HSE06 hybrid DFT predicts that Al on Mg's site in MgCd2ZnO4 (Imma) (remark: further charges may be stable) has a trap level Et − Ev (0/+1) of 1.92 eV and a trap depth Ec − Et (0/+1) of 0.00 eV.
r2SCAN with HSE06 band edges predicts that Si on As's site in HfAs2O7 (P21/c) (site 4e at 0.28 0.69 0.57) (remark: further charges may be stable) has a trap level Et − Ev (−1/0) of 2.01 eV and a trap depth Ec − Et (−1/0) of 4.24 eV.